First-principles data

gas-phase ion-pair formation e⁻ + Mo(tBu)F5 → Mo(tBu)F4⁺ (as loosely held pieces) + F⁻ + e⁻ by PBE0-D3(BJ)//ωB97X-D3(BJ) (remark: not checked against measurements) → thermodynamic threshold energy at 0 K 7.98 eV
gas-phase dissociative ionization e⁻ + 2-C4F8 → CF3CFCF⁺ (rearranged) + CF3 + 2 e⁻, parent molecule: (E)-octafluoro-2-butene by ωB97M-V//ωB97X-D3(BJ) → thermodynamic threshold energy at 0 K 11.80 eV
gas-phase dissociative electron attachment e⁻ + SnEtCl3 → SnEtCl2 + Cl⁻ by PBE0-D3(BJ)//ωB97X-D3(BJ) (remark: not checked against measurements) → thermodynamic threshold energy at 0 K 0.16 eV
the gas-phase dissociative ionization e⁻ + ZnEt2(NCMe) → ZnEt(NCMe) + C2H5⁺ + 2 e⁻, NCMe: acetonitrile by r2SCAN-D4//ωB97X-D3(BJ) (remark: not checked against measurements) → thermodynamic threshold energy at 0 K 10.77 eV
the gas-phase dissociative ionization e⁻ + AlMe(OEt) → AlMe + OEt⁺ (rearranged) + 2 e⁻ by r2SCAN-D4//ωB97X-D3(BJ) (remark: not checked against measurements) → thermodynamic threshold energy at 0 K 9.90 eV
electron-impact cracking of TaOF gas to TaF⁺ + O + 2e⁻ by PBE0-D3(BJ)//ωB97X-D3(BJ) (remark: not checked against measurements) → thermodynamic threshold energy at 0 K 15.27 eV
electron-induced breakup of a free PH2(SiH3) molecule into structurally rearranged PH(SiH3)⁺, a neutral hydrogen atom and 2 outgoing electrons by B2GP-PLYP-D3(BJ)//ωB97X-D3(BJ) (remark: not checked against measurements) → thermodynamic threshold energy at 0 K 11.03 eV
electron-induced loss of a singly charged hydrogen cation from gas-phase TaH2Cl leaving neutral TaHCl and 2 free electrons by ωB97M-V//ωB97X-D3(BJ) (remark: not checked against measurements; a ground state's spin is unsure) → thermodynamic threshold energy at 0 K 16.73 eV
the gas-phase dissociative ionization e⁻ + TeO2(OH)2 → TeO(OH)2 + O⁺ + 2 e⁻ by PBE0-D3(BJ)//ωB97X-D3(BJ) (remark: not checked against measurements) → thermodynamic threshold energy at 0 K 15.86 eV
gas-phase dissociative ionization e⁻ + RhCp(chd) → RhCp + chd⁺ + 2 e⁻, chd: 1,3-cyclohexadiene by r2SCAN-D4//ωB97X-D3(BJ) (remark: not checked against measurements) → thermodynamic threshold energy at 0 K 11.31 eV
gas-phase dissociative ionization e⁻ + MgCl(NHtBu) → Mg(NHtBu) + Cl⁺ + 2 e⁻ by ωB97M-V//ωB97X-D3(BJ) (remark: not checked against measurements) → thermodynamic threshold energy at 0 K 17.96 eV
the gas-phase dissociative ionization e⁻ + LuH3 → LuH2⁺ + H + 2 e⁻ by ωB97M-V//ωB97X-D3(BJ) (remark: not checked against measurements) → thermodynamic threshold energy at 0 K 9.53 eV
the gas-phase ion-pair formation e⁻ + HfF2(OH)2 → HfF(OH)2⁺ + F⁻ + e⁻ by ωB97M-V//ωB97X-D3(BJ) (remark: not checked against measurements) → thermodynamic threshold energy at 0 K 10.48 eV
gas-phase ion-pair formation e⁻ + WCl5(SMe) → WCl4(SMe)⁺ + Cl⁻ + e⁻ by ωB97M-V//ωB97X-D3(BJ) (remark: not checked against measurements) → thermodynamic threshold energy at 0 K 6.47 eV
the gas-phase dissociative electron attachment e⁻ + Pd(allyl)F → PdF + allyl⁻ by B2GP-PLYP-D3(BJ)//ωB97X-D3(BJ) (remark: not checked against measurements) → thermodynamic threshold energy at 0 K 2.61 eV
fragmentation of an isolated SiH2(NH2) molecule into SiH2⁻ and NH2 upon electron attachment by B2GP-PLYP-D3(BJ)//ωB97X-D3(BJ) (remark: not checked against measurements) → thermodynamic threshold energy at 0 K 2.47 eV
electron-impact cracking of YCl2I gas to YClI⁺ + Cl + 2e⁻ by ωB97M-V//ωB97X-D3(BJ) (remark: not checked against measurements) → thermodynamic threshold energy at 0 K 11.88 eV
the gas-phase ion-pair formation e⁻ + PH(NHMe)2 → P(NHMe)2⁺ + H⁻ + e⁻ by CCSD(T)//ωB97X-D3(BJ) (remark: not checked against measurements) → thermodynamic threshold energy at 0 K 8.10 eV
the gas-phase dissociative ionization e⁻ + ZnH(OtBu) → ZnH + OtBu⁺ (rearranged) + 2 e⁻ by r2SCAN-D4//ωB97X-D3(BJ) (remark: not checked against measurements) → thermodynamic threshold energy at 0 K 9.58 eV
electron-impact fragmentation of NbO2F gas into the cation NbO2⁺ and the atomic anion F⁻ by B2GP-PLYP-D3(BJ)//ωB97X-D3(BJ) (remark: not checked against measurements) → thermodynamic threshold energy at 0 K 10.38 eV
electron-impact cracking of MoCl5(NH2) gas to MoCl4(NH2)⁺ + Cl + 2e⁻ by ωB97M-V//ωB97X-D3(BJ) (remark: not checked against measurements) → thermodynamic threshold energy at 0 K 10.07 eV
ion-pair production in the gas phase (e + SnCl(OH)3 → SnCl(OH)2⁺ + OH⁻ + e) by B2GP-PLYP-D3(BJ)//ωB97X-D3(BJ) (remark: not checked against measurements) → thermodynamic threshold energy at 0 K 10.21 eV
gas-phase dissociative ionization e⁻ + Ti(NEtMe)2 → Ti(NEtMe)⁺ (rearranged) + NEtMe + 2 e⁻ by ωB97M-V//ωB97X-D3(BJ) (remark: not checked against measurements) → thermodynamic threshold energy at 0 K 9.04 eV
dissociative electron attachment to gas-phase In(OH)2 forming OH⁻ and In(OH) by ωB97M-V//ωB97X-D3(BJ) (remark: not checked against measurements) → thermodynamic threshold energy at 0 K 0.01 eV